Crystal  Theory  Remark  Result
a-B0.6Al0.4O1.5  r²SCAN  a learned potential made the glass  static dielectric constant 5.29
a-Sb12Se30Te58  r²SCAN  a learned potential made the glass  static dielectric constant 38.5
a-Si0.88Al0.12OxNy (N/(N+O) = 0.79)  r²SCAN  a learned potential made the glass  static dielectric constant 8.01
amorphous B67Ca33 oxide  r2SCAN+rVV10  a learned potential made the glass  gravimetric density 2.601 g/cm^3; E 68.7 GPa; average cation coordination 4.45; bond length (mean) 1.922 Å; energy of formation from the elements -2.86 eV/atom
a-Ga0.53Zn0.47O1.265  r2SCAN+rVV10  a learned potential made the glass  gravimetric density 5.273 g/cm^3; E 99.1 GPa; average cation coordination 4.34; bond length (mean) 1.933 Å; energy of formation from the elements -1.81 eV/atom
amorphous Ge5S79Se16  r2SCAN with HSE06's shift  a learned potential made the glass  refractive index (1550 nm) 2.111
amorphous Hf71Al19Zr10 oxide  r²SCAN  a learned potential made the glass  static dielectric constant 17.9
a-Si0.81Ca0.19OxNy (N/(N+O) = 0.14)  r2SCAN+rVV10  a learned potential made the glass  gravimetric density 2.573 g/cm^3; E 81.1 GPa; average cation coordination 4.34; bond length (mean) 1.839 Å; energy of formation from the elements -2.74 eV/atom
a-Si0.67La0.33O1.835  r2SCAN+rVV10  a learned potential made the glass  gravimetric density 3.910 g/cm^3; E 73.1 GPa; average cation coordination 5.05; bond length (mean) 2.049 Å; energy of formation from the elements -3.26 eV/atom
a-HfOxNy (N/(N+O) = 0.31)  r2SCAN with HSE06's shift  a learned potential made the glass  calculated E_Tauc 3.54 eV; refractive index (633 nm) 2.345
a-Zn0.58Sn0.3Ga0.12O1.36  r2SCAN with HSE06's shift  a learned potential made the glass  refractive index (633 nm) 2.049
a-Sb16Se84  r2SCAN+rVV10  a learned potential made the glass  gravimetric density 4.660 g/cm^3; E 14.7 GPa; mean coordination 2.22; bond length (mean) 2.493 Å; energy of formation from the elements -0.000226 eV/atom
a-Al0.72Sr0.28O1.36  r2SCAN with HSE06's shift  a learned potential made the glass  calculated E_Tauc 5.30 eV; refractive index (633 nm) 1.673
amorphous Ge40Sb16S23Se21  r2SCAN with HSE06's shift  a learned potential made the glass  refractive index (1550 nm) 3.778
a-Sn0.55In0.39W0.06O1.865  r2SCAN with HSE06's shift  a learned potential made the glass  calculated E_Tauc 2.59 eV; refractive index (633 nm) 2.068
amorphous Ge38Si19Se43  r2SCAN+D3  a learned potential made the glass  calculated band gap excluding tail states 1.44 eV
a-Hf0.89Ta0.11O2.055  r2SCAN+rVV10  a learned potential made the glass  gravimetric density 9.351 g/cm^3; E 143 GPa; average cation coordination 6.41; bond length (mean) 2.097 Å; energy of formation from the elements -3.64 eV/atom
a-Hf0.48Zr0.29Si0.16Al0.07O1.965  r2SCAN with HSE06's shift  a learned potential made the glass  calculated E_Tauc 5.41 eV; refractive index (633 nm) 1.992
a-Ge44Se12Si21Te23  r²SCAN  a learned potential made the glass  static dielectric constant 18.2
amorphous B10Co18Fe72 alloy  r²SCAN  a learned potential made the glass  gravimetric density 7.687 g/cm^3; mean coordination 12.4; bond length (mean) 2.528 Å; energy of formation from the elements 0.0683 eV/atom
amorphous Ge31Te36Se33  r2SCAN with HSE06's shift  a learned potential made the glass; this method failed a lab check: Tauc gap, between like materials  calculated E_Tauc 0.818 eV
a-Sn0.7Zr0.3O2  r2SCAN+rVV10  a learned potential made the glass  gravimetric density 6.179 g/cm^3; E 131 GPa; average cation coordination 6.07; bond length (mean) 2.096 Å; energy of formation from the elements -2.30 eV/atom
a-La0.42Ti0.38Al0.2O1.69  r²SCAN  a learned potential made the glass  static dielectric constant 20.4
amorphous Si74Mg26 oxynitride with 32% N  r²SCAN  a learned potential made the glass  form. energy -2.242 eV/atom
a-Ge30S59Sb11  r2SCAN+rVV10  a learned potential made the glass  gravimetric density 3.395 g/cm^3; E 23.0 GPa; mean coordination 2.69; bond length (mean) 2.327 Å; energy of formation from the elements -0.239 eV/atom
a-Ge9Se91  r2SCAN with HSE06's shift  a learned potential made the glass  refractive index (1550 nm) 2.562
amorphous Co80W7Zr13 alloy  r²SCAN  a learned potential made the glass  gravimetric density 9.452 g/cm^3; mean coordination 12.5; bond length (mean) 2.626 Å; energy of formation from the elements 0.0499 eV/atom
a-Si0.53B0.29Ti0.18O1.855  r2SCAN with HSE06's shift  a learned potential made the glass  calculated E_Tauc 5.19 eV; refractive index (633 nm) 1.563
a-Hf0.68Al0.26Zr0.06OxNy (N/(N+O) = 0.29)  r2SCAN+rVV10  a learned potential made the glass  gravimetric density 8.275 g/cm^3; E 170 GPa; average cation coordination 5.70; bond length (mean) 2.073 Å; energy of formation from the elements -2.98 eV/atom
a-As28Ge37Sb5Se30  r2SCAN+rVV10  a learned potential made the glass  gravimetric density 4.933 g/cm^3; E 35.0 GPa; mean coordination 3.11; bond length (mean) 2.485 Å; energy of formation from the elements -0.0180 eV/atom
amorphous Ge14Ga8Te78  r²SCAN  a learned potential made the glass  static dielectric constant 32.1
a-Nb0.77Si0.23O2.385  r²SCAN  a learned potential made the glass  static dielectric constant 17.3